Within HSE, VMoSb<sub>4</sub> (Cm, monoclinic) is found to have a volume of 20.6 Å³ per atom.